corundum (Al2O3), C(Al)-O(i), charge +2, spin 1/2, about C1 symmetry, nucleus: Al with 6 O at 1.85 to 1.99 Å, 1.86 Å from the atom with the most spin | HSE06 (remark: the isotropic part lacks core polarization) | principal ²⁷Al hyperfine coupling of smallest magnitude: -16.6 MHz | principal ²⁷Al hyperfine coupling of second-largest magnitude: -21.1 MHz | largest-magnitude principal component of A(²⁷Al): -21.2 MHz
wurtzite AlN [P63mc, #186], N(Al), charge -1, spin 1/2, about Cs symmetry, nucleus: Al with 4 N at 1.87 to 2.06 Å, 3.12 Å from the atom with the most spin, mean of 2 alike | HSE06 (remark: the isotropic part lacks core polarization) | principal ²⁷Al hyperfine coupling of smallest magnitude: 24.5 MHz | principal ²⁷Al hyperfine coupling of second-largest magnitude: 24.9 MHz | largest-magnitude principal component of A(²⁷Al): 32.4 MHz